Calculated properties

Calculations on the point defect Co_Pt (4-fold site) in Sr2Pt3ZnGe4 [P-4m2] (16.7% Co doping) with DFT-HSE06 yield a density of states within about 0.4 eV of the Fermi level of 0.350 states/eV per atom. With DFT-HSE06, we obtain for the neutral point defect V_Ga (site 5 of 8) in Ga8PAs4Sb3 [Cm] (calculated in a cell of 32 atoms) (remark: doubtful) a net spin moment of the cell of 0.500 μB and a largest spin moment on one atom of 0.201 μB. With DFT-r2SCAN, we obtain for the neutral point defect C_Si (site 2 of 6) in SnSi6C [P3m1] (calculated in a cell of 32 atoms) a mean outward shift of the defect site's first shell of neighbours of -0.290 Å and a largest shift of a host atom of 0.334 Å. Calculations on Pt substituting for Cu in Pd5CuIn2 [Pbam] (1 in 4) with r2SCAN+SOC (remark: doubtful: it includes the strain energy of another functional's geometry) yield a substitution energy of 0.14 eV. With rSCAN, we obtain for the (110) surface of SrH4N2 [I41/amd] (9.6 Å film) a calculated band gap of 2.79 eV. Calculations on the (001) CdHgTe2 surface [Pnma] (film 18.0 angstroms in thickness) with TASK yield an ionization energy of 5.05 eV. Calculations on the neutral point defect V_B in Ni2B (dinickel boride) [Fm-3m] (B-rich case, periodic cell with 24 atoms) with DFT-r2SCAN yield a formation energy of 2.55 eV. With r2SCAN+SOC, we obtain for substitutional vanadium on the molybdenum site (next to 8 Mo and 4 Ni) in Mo6PtNi [P4/mmm] (1 of 24 replaced) a density of states within about 0.4 eV of the Fermi level of 0.896 states/eV per atom. With DFT-PBEsol, we obtain for SrRuTeO6 [P312] (remark: doubtful) a calculated widest gap near the Fermi level of 0.932 eV. With DFT-PBEsol, we obtain for the (010) SrI2-type europium(II) iodide surface (film 14.8 angstroms in thickness) a largest spin moment on one atom of 6.938 μB. With r2SCAN+D3(BJ), we obtain for TiVSnS6 [R3] a volume of 20.1 Å³/atom. With DFT-PBEsol, we obtain for InAlSe2 [I4/mcm] a density of states within about 0.2 eV of the Fermi level of 0.092 states/eV per atom. With vdW-DF-C09, we obtain for the (110) Zr6N5 surface [C2/m] (film 13.9 angstroms in thickness) a work function of 2.65 eV. With DFT-PBEsol, we obtain for a (101) film of Ta2Al (about 10 Å thick) a calculated band gap of 0.00 eV. Calculations on the neutral point defect Te_i in SnGe5Te6 [Cm] (calculated in a cell of 36 atoms) with DFT-HSE06 yield a calculated widest gap near the Fermi level of 0.268 eV and a calculated gap between filled and empty levels of 0.268 eV. With MS-PBEl, we obtain for the (100) surface of TaCoNi2 [I-4m2] (5.4 Å film) (remark: doubtful: it includes the strain energy of another functional's geometry) a surface energy of 3.04 J/m2. Calculations on NaNdO2 [I41/amd] with DFT-PBEsol yield a density of states within about 0.2 eV of the Fermi level of 1.561 states/eV per atom, a spin polarisation near the Fermi level of 100 % and a largest spin moment on one atom of 2.842 μB. Calculations on HgZnSeTe [R3m] with DFT-r2SCAN yield a lattice constant a of 4.347 Å and a lattice constant c of 42.52 Å. With DFT-HSE06, we obtain for the point defect I_Cl (12-fold site) in Ba2SrCl6 [P-62m] (1 of 36 replaced) a calculated widest gap near the Fermi level of 4.969 eV and a calculated gap between filled and empty levels of 4.969 eV. With DFT-r2SCAN, we obtain for the (101) Hf4TiZn5 surface [P4/mmm] (film 12.6 angstroms in thickness) a calculated band gap of 0.00 eV. Calculations on the (100) surface of BaPd2Ag4 [I4/mmm] (10.5 Å film) with DFT-HSE06 (remark: doubtful: it includes the strain energy of another functional's geometry) yield a surface energy of 0.63 J/m2. Calculations on the (010) surface of LiP [P21/c] (7.4 Å film) with DFT-PBEsol yield a work function of 4.34 eV. With DFT-HSE06, we obtain for Sn substituting for Ga in YPdGa2 [Cmcm] (1 in 16) a substitution energy of 0.12 eV. With HISS, we obtain for the (100) Si3Ge2Sn surface [I-4m2] (hydrogen-terminated film, 8.0 Å thick) a calculated smallest direct gap of 1.669 eV.